Computed values

We ran HISS on a Si dangling bond (backed by two O and one Si) with added S near the interface of SiO2 on Si0.75Ge0.25(110) strained to Si (d_int = 1.4 Å (in a-SiO2, from interface #1)) (remark: one site in one model; shallow levels aren't counted; a lower structure may be missing; the passivant also bonds to other atoms) and found that its energetically favoured charge state with E_F at the top of the Si0.75Ge0.25 valence band is 1 e and its stable charge state for the Fermi level at the Si0.75Ge0.25 conduction band minimum is -1 e.